| Crystal | Symmetry | Case | Theory | Result |
|---|---|---|---|---|
| Ta2AuAl | I4/mmm | - | SevenNet-l3i5 (machine-learned potential) | average volume per atom 17.2 Å3/atom |
| LuY2Cu | P4/mmm | - | DFT-LDA | computed E_gap 0.00 eV |
| MgCuZnCdSe4 | I-4 | P = 4 GPa | r2SCAN+D4 | average volume per atom 22.8 Å3/atom |
| W2V2CN3 | Cmmm | - | r2SCAN meta-GGA | density of states N(E) averaged over approximately EF ± 0.2 eV 0.701 states/eV per atom |
| Pd | Fm-3m | (111) in-plane biaxial strain of +1.5%, no out-of-plane cell relaxation | TPSS | ρλ figure of merit for basal-plane transport 4.571 10⁻¹⁶ Ω m²; ρλ along the c-axis 4.039 10⁻¹⁶ Ω m²; elastic strain energy 8.703 meV/atom; average in-plane stress (σxx + σyy)/2 (tensile > 0) 5.891 GPa |
| Lu2S | P4/nmm | - | MACE-MPA-0 (machine-learned potential) | isotropic shear modulus μ (Hill approximation) 37.04 GPa; VRH Young's modulus 93.12 GPa; elastic stiffness constant C11 122.7 GPa; elastic stiffness constant C12 73.15 GPa; elastic stiffness constant C13 39.04 GPa; elastic stiffness constant C33 69.52 GPa |
| Y4GeO8 | C2/m | - | TASK | computed E_gap 4.45 eV |
| Sn5SeTe4 | C2/m | - | DFT (PBEsol) | Debye temperature (elastic) 229.4 K |
| InAl2P3 | I-4m2 | - | DD-RSH-CAM | computed smallest valence-to-conduction band gap at the same k-point 2.597 eV |
| Ca2HgF6 | Immm | (001)-plane biaxial strain: -1.2% | r2SCAN meta-GGA | lowest Γ-point phonon frequency excluding acoustic modes (imaginary reported as negative) 101.3 cm^-1; orientationally averaged electronic relative permittivity εr,∞ 2.527; direction-averaged n(0) 1.589 |
| NbVCu2Ge4 | P4mm | - | PET-OMAD-S (machine-learned potential) | elastic stiffness constant C44 83.76 GPa; νH 0.277; vL (polycrystal) 5.412 km s⁻¹; aggregate shear-wave velocity VS 3.004 km s⁻¹; Debye temperature (elastic) 410.5 K |
| TiIrRhIn | I-4m2 | - | HSE06 hybrid DFT | density of states N(E) averaged over approximately EF ± 0.2 eV 0.229 states/eV per atom; mean Fermi velocity ⟨vF⟩ 7.915 10⁵ m/s |